DFT-PBE gives CrRhF$_{6}$ in R$\bar{3}$, No. 148 a net magnetic moment μ of 0.38 μB/atom.

DFT-r2SCAN gives OsPS in P2$_{1}$/c, No. 14 a formation energy of -0.46 eV atom⁻¹.

DFT-r2SCAN predicts that Ca$_{3}$Ni$_{5}$Ga in C2/c, No. 15 has a density ρ of 5.69 g/cc, an energy relative to competing phases of 15 meV/atom, an atomization energy per atom of 3.82 eV atom⁻¹ and a density of states at the Fermi energy of 0.41 per eV per atom.

r2SCAN+rVV10 gives CsInBr$_{4}$ in Cmc2$_{1}$, No. 36 a density ρ of 4.34 g/cc, an energy relative to competing phases of 64 meV/atom and an atomization energy per atom of 2.91 eV atom⁻¹.

BEEF-vdW predicts that C14 ZrMn$_{2}$ (remark: the magnetic order is undecided) has a net magnetic moment μ of 0.48 μB/atom.

r2SCAN+rVV10 predicts that CsCrF$_{3}$ in P3$_{1}$21, No. 152 has a highest magnetic moment on any atom of 3.07 μB, a saturation magnetization of 0.58 T and an E(lowest non-FM order) − E(FM) of 21 meV per magnetic atom.

DFT-r2SCAN gives MgBeF$_{4}$ in I4$_{1}$/amd, No. 141 a formation energy of -3.63 eV atom⁻¹.

DFT-r2SCAN gives rubidium monoxide in P4/nmm, No. 129 a net magnetic moment μ of 0.00 μB/atom.

DFT-PBE predicts that thorium(IV) nitride in R$\bar{3}$m, No. 166 has a density ρ of 10.47 g/cc and an atomization energy per atom of 7.30 eV atom⁻¹. Experimentally, it has a density of 10.5 g/cm³ (rhombohedral, theoretical (full) density).

DFT-r2SCAN gives ordered Rb$_{0.5}$K$_{1.5}$O in P4$_{2}$/mcm, No. 132 an average volume per atom of 22.6 A^3/atom.

DFT-r2SCAN gives Zr$_{2}$B$_{2}$P in P$\bar{6}$m2, No. 187 an average volume per atom of 13.5 A^3/atom.

HSE06+D3 predicts that Lu2Sc5Cr3N10 in C2 has a highest magnetic moment on any atom of 2.51 μB, a saturation magnetization of 0.00 T and an E(lowest non-FM order) − E(FM) of -89 meV per magnetic atom.

r2SCAN+rVV10 gives ZnSi$_{4}$P$_{4}$Br$_{2}$ in R$\bar{3}$m, No. 166 a bulk elastic modulus of 38 GPa.

DFT-r2SCAN gives BaCu$_{4}$Ge$_{4}$ in I4/m, No. 87 (treated as non-magnetic) a density ρ of 6.94 g/cc, an atomization energy per atom of 3.79 eV atom⁻¹ and a density of states at the Fermi energy of 0.292 per eV per atom.

DFT-HSE06 predicts that strontium fluoride in Pnma, No. 62 has a computed smallest direct band-gap energy E$_{g}$,dir of 9.54 eV.

r2SCAN+rVV10 predicts that Mo$_{3}$TeSe$_{3}$ in R$\bar{3}$, No. 148 has a density ρ of 7.00 g/cc and a density of states at the Fermi energy of 0.523 per eV per atom.